Calculated properties

Fr5ReO6 in C2/m / DFT-r2SCAN / electron effective mass: 0.42 m_0
Hf6PtZn5 in Immm / DFT-r2SCAN / lightness in the CIE L*a*b* color space: 78 / CIE 1976 a* coordinate: 0.00 / yellowness (b*): 1 / C*: 1
RuSn4Zn in I4/mcm / DFT-r2SCAN / EFG tensor eigenvalue V_zz for Ru: 0.37 ×10²¹ V/m² / quadrupole asymmetry parameter for ruthenium: 0.00 / magnitude of the Ru quadrupole coupling constant: 4.12 MHz / highest Ru NQR frequency: 1.24 MHz / EFG tensor eigenvalue V_zz for Zn: -7.42 ×10²¹ V/m² / quadrupole asymmetry parameter for zinc: 0.00
GaHf2Mo in P4/mmm / DFT-r2SCAN / shortest Hf–Mo distance: 2.85 Å / shortest Hf–Ga distance: 2.91 Å
Be13La in Fm-3c / DFT-r2SCAN / dip position in the reflection spectrum: 520 nm / reflectance R(λ_dip): 44 %
C4H12FeN10S4 in P-1 / r2SCAN+rVV10 / calculated band gap E_g: 2.0 eV
BaCuCmO2(BO3) in P4bm / DFT-r2SCAN / E_hull: 0.0 meV atom⁻¹ / cohesive energy E_c: 6.01 eV per atom / ρ_calc: 7.89 g/cc / M_tot: 0.00 μB per formula unit / ΔE_f with SOC: -2.654 eV per atom
CaF5Sr in P4/mmm / DFT-r2SCAN / σ_abs/V for a small spherical nanoparticle in water at λ = 400–700 nm: 7.1 μm²/μm³ / σ_abs/V for a small spherical nanoparticle in water at λ = 700–1350 nm: 16 μm²/μm³
AgBPd4 in Immm / DFT-r2SCAN / PDOS(E_F) of palladium 4d orbitals per eV per atom of Pd: 0.24 / PDOS(E_F) of silver 4d orbitals per eV per atom of Ag: 0.081 / PDOS(E_F) of boron 2p orbitals per eV per atom of B: 0.22
ZnAl2SeS3 in P1 / DFT-r2SCAN / elastic constant C11: 73.2 GPa / elastic constant C12: 35.1 GPa / elastic constant C13: 39.9 GPa / elastic constant C22: 71.8 GPa / elastic constant C23: 39.5 GPa / elastic constant C33: 78.5 GPa
Cu2Ni5Zn5 in C2/m / DFT-r2SCAN / lightness in the CIE L*a*b* color space: 79 / CIE 1976 a* coordinate: 2 / yellowness (b*): 5 / C*: 5
YAg6Sn6 in Immm / DFT-r2SCAN / plasma energy: 4.57 eV / rms band velocity at the Fermi level: 7.80 ×10⁵ m/s / ρλ: 19.4 ×10⁻¹⁶ Ω m² / smallest principal plasma frequency: 3.79 eV / highest plasma frequency ω_p in any direction: 5.12 eV / product of bulk resistivity and mean free path (ρ_0λ) along the optimal axis: 15.6 ×10⁻¹⁶ Ω m²
Au5Y6 in Immm / DFT-r2SCAN / formation energy from the elements: -0.8 eV per atom
In5Mn2Zr4 in P2/m / DFT-r2SCAN / (ρλ)_max (worst transport axis): 45.0 ×10⁻¹⁶ Ω m² / transport spin polarization P_t: 15 %
HfIrPtZn in F-43m / DFT-r2SCAN / bandgap calculated with spin–orbit coupling (SOC): 0.00 eV
ordered W0.25Mo0.75Fe2 in P3m1 / DFT-r2SCAN / DOS(E_F): 0.69 per eV per atom
C15 ZrFe2 in Fd-3m / DFT-r2SCAN / net magnetic moment μ: 1.2 Bohr magnetons per atom; vs experimental value: saturation moment per atom 1.04 μB (cubic Laves, polycrystal, 4.2 K, saturation magnetization)
Zr3Fe2Zn3 in P-62m / DFT-r2SCAN / lightness in the CIE L*a*b* color space: 79 / CIE 1976 a* coordinate: 2 / yellowness (b*): -1 / C*: 3
Mn5O15Sr6 in R32 / r2SCAN+U / rate of change of the band gap with pressure: 2.6 meV/GPa / calculated V(dE_g/dV): -0.28 eV / calculated direct-gap volume deformation potential a_V: -0.37 eV / fractional change in magnetic moment per fractional change in volume: 0.26 / bulk modulus B: 110 GPa
MnBr2·4H2O in P21/c / r2SCAN+U+rVV10 / electron effective mass: 0.38 m_0
O8PtRb3Tl3 in R-3m / r2SCAN shifted to the HSE06 gap / n(0): 2.18 / ε_inf: 4.74 / index of refraction at 589 nm: 2.32 / Δn(λ → ∞): 0.290 / optical anisotropy Δn (589 nm): 0.383 / direct-transition absorption onset at α = 1 × 10⁴ cm⁻¹: 2.80 eV
HfNiPd in Amm2 / DFT-r2SCAN / density of states at the Fermi energy including spin-orbit interaction: 0.42 per eV per atom
NiGa2O4 in Imma / r2SCAN+U / shear modulus G: 65.9 GPa / E-modulus: 177 GPa / Poisson's ratio ν: 0.35 / ρ_calc: 6.01 g/cc / bulk modulus B: 191 GPa / A_U: 0.99
FeGeLiTa in F-43m / DFT-r2SCAN / E_hull: 138 meV atom⁻¹ / cohesive energy E_c: 4.70 eV per atom / ρ_calc: 10.47 g/cc / ΔE_f with SOC: -0.177 eV per atom
GaK3S3 in P21/c / r2SCAN+rVV10 / shortest Ga–S distance: 2.24 Å / shortest K–S distance: 3.09 Å
O6PuTeTl in C2/m / DFT-r2SCAN / shortest Te–O distance: 1.91 Å / shortest Pu–O distance: 2.08 Å / shortest Tl–O distance: 2.84 Å
BY in R-3m / r2SCAN+rVV10 / ε_2^inter(3 eV): 6.6 / ε_2^inter(5 eV): 5.3
AcCsMnTe3 in P21/m / r2SCAN+rVV10 / centroid of the occupied Ac 5f PDOS (E_VBM = 0): -1.99 eV / Te 5s electron count per atom (filled states): 1.7 / centroid of the occupied Te 5s PDOS (E_VBM = 0): -9.95 eV / Te 5p electron count per atom (filled states): 4.8 / centroid of the occupied Te 5p PDOS (E_VBM = 0): -1.41 eV
CoCrGa2Ir2Ti2 in P-4m2 / DFT-r2SCAN / ε_2^inter(3 eV): 27 / ε_2^inter(5 eV): 13
Au3Bi6Pt in P21/c / r2SCAN+rVV10 / atomic volume: 26 Å³/atom
C15H9Br3N2O4S in P-1 / r2SCAN+rVV10 / electron effective mass at 3° from the a axis: 3.3 m_0 / conduction-band effective mass at 7° from the c axis: 42 m_0
BaPdSi3 in I4mm / DFT-r2SCAN / DOS(E_F): 0.35 per eV per atom